r2SCAN+SOC gives the point defect Pb_Ti in C54 TiSi2 (Fddd) (on 1 of 12 sublattice sites) a near-Fermi-level density of states (DOS, window half-width ≈ 0.4 eV) of 0.366 states/eV per atom.

DFT (LDA) gives the point defect Sb_Ge in SiGe (Pnnm) (on 1 of 16 sublattice sites) (remark: doubtful: it includes the strain energy of another functional's geometry) a substitutional energy of 0.97 eV.